Calculated properties

Dy5Mg24 [I-43m]
functional: r2SCAN
ħω_p: 2.67 eV
r.m.s. Fermi speed: 3.28 ×10⁵ m/s
bulk resistivity × electron mean free path: 26.3 ×10⁻¹⁶ Ω m²

NiSbTe [P21/c, #14]
functional: r2SCAN
ħω_p: 3.90 eV
r.m.s. Fermi speed: 4.80 ×10⁵ m/s
bulk resistivity × electron mean free path: 16.5 ×10⁻¹⁶ Ω m²
lowest Drude plasma frequency: 3.43 eV
maximum plasma energy ħω_p: 4.24 eV
ρλ product along the best axis: 14.2 ×10⁻¹⁶ Ω m²